First-principles data

Calculations on orthorhombic lanthanum aluminate (LaAlO₃) in No. 74 (+2% uniaxial strain along [001], other dimensions held) with PBEsol yield an E_strained − E_unstrained of 4.606 meV atom⁻¹ and a uniaxial stress (+ tensile, − compressive) of 7.165 GPa.

Calculations on orthorhombic CoFe in No. 38 (+2.4% biaxial strain in the (100) plane) with EAM (force field) yield an E_strained − E_unstrained of 13.12 meV atom⁻¹ and a mean in-plane normal stress in the tension-positive convention of 7.274 GPa.

Calculations on monoclinic Hf₅Zr₂C₇ in No. 12 (-3% biaxial strain in the (100) plane) with PET-OMAD-S (machine-learned potential) yield an E_strained − E_unstrained of 33.73 meV atom⁻¹ and a mean in-plane normal stress in the tension-positive convention of -15.81 GPa.

Calculations on trigonal Sn₂CSi in No. 156 (+2.4% uniaxial strain along [0001], other dimensions held) with PET-OMat-S (machine-learned potential) yield an E_strained − E_unstrained of 5.471 meV atom⁻¹ and a uniaxial stress (+ tensile, − compressive) of 3.344 GPa.

With CHGNet 0.3.0 (machine-learned potential), we obtain for monoclinic Si₂CGe in No. 8 (-1% biaxial strain in the (001) plane) (remark: doubtful: it relaxed to a cell whose proportions differ from the given one's by over 8%) an E_strained − E_unstrained of 1.645 meV atom⁻¹ and a mean in-plane normal stress in the tension-positive convention of -1.633 GPa.

With PBEsol, we obtain for Pb2SnS2Te in Immm (-1.5% biaxial strain in the (001) plane) an E_strained − E_unstrained of 4.218 meV atom⁻¹ and a mean in-plane normal stress in the tension-positive convention of -1.560 GPa.

With LDA, we obtain for orthorhombic Mg₅ZnO₆ in No. 65 (+1% biaxial strain in the (001) plane) an E_strained − E_unstrained of 1.872 meV atom⁻¹ and a mean in-plane normal stress in the tension-positive convention of 3.153 GPa.

Calculations on monoclinic ordered Ge₀.₆₂₅Si₀.₃₇₅ in No. 8 (-1.5% biaxial strain in the (001) plane) with Tersoff (force field) yield an E_strained − E_unstrained of 5.506 meV atom⁻¹ and a mean in-plane normal stress in the tension-positive convention of -2.769 GPa.